First-principles data

| Compound | Space group | Case | Method | Remark | Specific surface energy [J/m2] | experimental value |
|---|---|---|---|---|---|---|
| trigonal Bi1 In1 Ni1 Zn1(11-20) surface | P3m1, no. 156 | 6.4 Å slab | PBEsol | - | 0.85 | - |
| zinc-blende AlAs | F-43m | (110) surface, 10.1 Å film | LAK | doubtful: it includes the strain energy of another functional's geometry | 0.90 | - |
| tetragonal Ga1 Mn1 Ni2(100) surface | I4/mmm, no. 139 | 7.5 Å slab | SevenNet-l3i5 (machine-learned potential) | - | 1.57 | - |
| trigonal Ag1 Al1(10-10) surface | P-3m1, no. 164 | 7.7 Å slab | PBE | - | 0.61 | - |
| ferroelectric lithium tantalate(11-20) surface | - | 10.4 Å slab | PET-OMAD-S (machine-learned potential) | - | 1.33 | - |
| rhombohedral N2 Ru1 Zr1(11-20) surface | R-3m, no. 166 | 4.9 Å slab | PBEsol | - | 3.19 | - |
| ZrPtSi2 | Pmn21 | (100) surface, 8.1 Å film | PBEsol | doubtful: it includes the strain energy of another functional's geometry | 1.37 | - |
| orthorhombic Ag2 Cd1(100) surface | Immm, no. 71 | 9.1 Å slab | vdW-DF-cx | doubtful: it includes the strain energy of another functional's geometry | 1.19 | - |
| MgHf2O5 | Cmcm | (010) surface, 10.4 Å film | SevenNet-0 (machine-learned potential) | - | 1.56 | - |
| orthorhombic zinc silicon nitride(010) surface | Pna21, no. 33 | 9.5 Å slab | PBE | - | 1.91 | - |
| trigonal ordered In0.5Al0.5Sb(11-20) surface | P3m1, no. 156 | 8.9 Å slab | LDA | doubtful: it includes the strain energy of another functional's geometry | 0.52 | - |
| rhombohedral Al1 In1 O3(11-20) surface | R3c, no. 161 | 5.2 Å slab | r2SCAN | - | 1.38 | - |
| rhombohedral ordered Ga0.8Al0.2P(11-20) surface | R3m, no. 160 | 7.7 Å slab | PBEsol | - | 0.89 | - |
| trigonal C2 N1 Nb1 Zr2(10-10) surface | P-3m1, no. 164 | 8.4 Å slab | AM05 | doubtful: it includes the strain energy of another functional's geometry | 3.58 | - |
| delafossite silver indium oxide(11-20) surface | - | 4.9 Å slab | PET-OMat-S (machine-learned potential) | - | 0.84 | - |
| orthorhombic B3 V2(001) surface | Cmcm, no. 63 | 10.4 Å slab | r2SCAN | doubtful: it includes the strain energy of another functional's geometry | 3.69 | - |
| hcp cadmium(0001) surface | - | 5.6 Å slab | SCAN | doubtful: it includes the strain energy of another functional's geometry | 0.33 | Cd (phase not stated): mean surface energy = 0.675 J/m² (563 to 573 K) |
| orthorhombic Ta1 W2(001) surface | Fmmm, no. 69 | 20.2 Å slab | LDA | doubtful: it includes the strain energy of another functional's geometry | 3.60 | - |
| rhombohedral Al1 As2 B1(11-20) surface | R3m, no. 160 | 13.0 Å slab | SevenNet-l3i5 (machine-learned potential) | - | 0.36 | - |
| monoclinic Cu2 Pt1(100) surface | C2/m, no. 12 | 7.9 Å slab | MEAM (force field) | - | 1.93 | - |
| Ta2Co | I4/mcm | (101) surface, 9.7 Å film | PBE | - | 2.78 | - |
| monoclinic In4 Sn1(010) surface | C2/m, no. 12 | 3.6 Å slab | PBE | - | 0.39 | - |
| cubic indium nitride(110) surface | F-43m, no. 216 | 3.6 Å slab | PBE | - | 1.05 | - |
| tetragonal Hf1 Se4 Sn1(001) surface | I41/a, no. 88 | 13.7 Å slab | PBEsol | - | 0.49 | - |
| orthorhombic perovskite lanthanum scandate(001) surface | - | 5.6 Å slab | PBEsol | - | 1.21 | - |
| trigonal Ge1 S1 Sn2 Te2(11-20) surface | P3m1, no. 156 | 4.2 Å slab | PBEsol | - | 0.24 | - |
| trigonal Ge1 Pb1(11-20) surface | P3m1, no. 156 | 3.9 Å slab | AM05 | doubtful: it includes the strain energy of another functional's geometry | 0.41 | - |
| trigonal Co3 Si5 Zn1(11-20) surface | P3m1, no. 156 | 5.7 Å slab | PBE | - | 1.53 | - |
| orthorhombic As1 S1 Zn1(010) surface | Pnma, no. 62 | 3.7 Å slab | SevenNet-0 (machine-learned potential) | - | 0.26 | - |
| orthorhombic C1 N2 Ta2 W1(010) surface | Amm2, no. 38 | 4.4 Å slab | MACE-MPA-0 (machine-learned potential) | - | 2.62 | - |
| rhombohedral B2 C1 S1(11-20) surface | R3m, no. 160 | 5.8 Å slab | PBEsol | - | 1.32 | - |
| NiAs-type chromium antimonide(11-20) surface | P63/mmc, no. 194 | 3.9 Å slab | SevenNet-0 (machine-learned potential) | - | 0.70 | - |